Ba2Ta5O9 in P4/mmm by r²SCAN → net magnetic moment 0.00 μB per atom
CuTaN2 in I-42d by HSE06+D3 → net magnetic moment 0.00 μB per atom
BaTh10MgP12 in P63/mmc by r²SCAN → net magnetic moment 0.00 μB per atom
In6S7 in P21/m by r²SCAN → net magnetic moment 0.00 μB per atom